Formula & Symmetry & System & Functional & Remark & Result \\
\hline
Ta3W2Ru & P4/mmm & (110) surface, 6.8 Å film & r2SCAN+SOC & doubtful: it includes the strain energy of another functional's geometry & specific surface energy 3.2 J/m2 \\
CsO$_{4}$Br(001) & I4$_{1}$/amd & film 11.1 angstroms in thickness & DFT-PBEsol & - & IP 7.3 eV \\
Ga2Al3Sb4P & Cm & - & DFT-r2SCAN & - & calculated bandgap energy 0.8 eV \\
PtN$_{2}$ & Pa-3 & chlorine incorporated on the platinum sublattice, on 1 of 8 sublattice sites & WC & doubtful: it includes the strain energy of another functional's geometry & substitutional energy 5.4 eV \\
Nb2Mo6CN7 & P3m1 & - & DFT-HSE06 & - & mean density of states in a window of roughly ±0.4 eV centred on E$_{F}$ 0.259 states/eV per atom \\
MgSc4Ir2Cu & R-3m & neutral Sc vacancy (next to 1 Cu, 4 Ir, 3 Mg and 6 Sc), 32-atom cell & HISS & - & mean density of states in a window of roughly ±0.4 eV centred on E$_{F}$ 0.503 states/eV per atom \\
Sr$_{2}$CaZn$_{9}$(100) & C2/m & film 4.5 angstroms in thickness & SevenNet-l3i5 (machine-learned potential) & - & specific surface energy 0.4 J/m2 \\
Sc6Zn5Sn & - & (010) film, about 7 Å thick ({110} on the underlying cubic axes), with Zr for the outermost Sc & DFT-PBEsol & - & electron work function 3.9 eV \\
Sc3SiTe2 & C2/m & I substituting for Te (site 2 of 3), 1 in 12 & r2SCAN+SOC & doubtful: it includes the strain energy of another functional's geometry & substitutional energy 0.8 eV \\
La$_{2}$BiSbO$_{8}$ & C2 & - & DFT-HSE06 & - & density ρ 7.130 g/cm³; mean NN distance 2.061 Å; a-axis lattice constant 7.288 Å; lattice parameter b 11.46 Å; lattice parameter c 5.201 Å; lattice parameter β (conventional cell) 127.8 deg \\
Na$_{2}$SrO$_{2}$(11-20) & P-3m1 & film 11.2 angstroms in thickness & TM & - & electron affinity 1.9 eV \\
Ir$_{3}$S$_{8}$ & R-3 & nitrogen incorporated on the sulfur sublattice (3-fold site), on 1 of 24 sublattice sites & DFT-PBEsol & - & mean density of states in a window of roughly ±0.4 eV centred on E$_{F}$ 0.252 states/eV per atom \\
cubic GaAs & - & iridium incorporated on the gallium sublattice, on 1 of 16 sublattice sites & WC & doubtful: it includes the strain energy of another functional's geometry & substitutional energy 2.2 eV \\
SrH2S2 & P-3m1 & neutral H vacancy, 45-atom cell & r2SCAN+D3(BJ) & doubtful: differences from other cells or methods may come from unequal k-meshes, smearings or other settings & largest single-site spin moment (m$_{max}$) 0.762 μ_B \\
TiV$_{7}$ & R-3m & neutral vanadium vacancy (next to 1 Ti and 13 V), 32-atom host supercell & HISS & - & mean density of states in a window of roughly ±0.4 eV centred on E$_{F}$ 0.972 states/eV per atom \\
ordered Mg$_{0.375}$Zn$_{0.625}$S$_{0.625}$Se$_{0.375}$ & Pm & phosphorus incorporated on the selenium sublattice (site 3 of 3), on 1 of 6 sublattice sites & DFT-r2SCAN & - & a-axis lattice constant 6.829 Å; lattice parameter b 3.926 Å; lattice parameter c 12.99 Å; average bond length at the dopant site (4 nearest neighbors) 2.371 Å; volume change per atom -0.714 % \\
PdSe2 & Pa-3 & (010) surface, 12.0 Å film & optB88-vdW & doubtful: it includes the strain energy of another functional's geometry & specific surface energy 0.3 J/m2 \\
MoGeSi & P4/mmm & - & PET-OMat-S (machine-learned potential) & - & heat of formation -0.3 eV atom⁻¹ \\
Ra2TeH2 & - & (101) film, about 8 Å thick (on the ordered crystal's own axes) & DFT-r2SCAN & - & electron affinity 0.5 eV \\
ScSe$_{2}$ & P-1 & nanosheet, number of layers: 2 & HSE06+D3 & - & electron affinity 4.3 eV \\
Sn2HfSiO6 & R3 & - & rVV10 & without LO-TO splitting & highest optical phonon frequency at Γ 670 cm-1 \\
TaIrSi(001) & Pnma & film 3.6 angstroms in thickness & TASK & - & mean density of states in a window of roughly ±0.2 eV centred on E$_{F}$ 0.866 states/eV per atom \\
SrW$_{2}$O$_{6}$(010) & C2/m & film 8.8 angstroms in thickness & DFT-r2SCAN & - & electron affinity 4.2 eV \\
PdNi$_{6}$(11-20) & R-3m & film 5.0 angstroms in thickness & DFT-PBEsol & - & magnetization M 0.7 μB per atom \\